With CCSD(T) with measured sublimation enthalpies and rev-vdW-DF2's formation energy of the solid, we obtain for the reaction Al(C2H5)3(g) + NiCp(NO)(g) → NiAl(s) + 5 C2H4(g) + CO(g) + 1/2 N2(g) a reaction enthalpy at 298 K of -0.65 eV.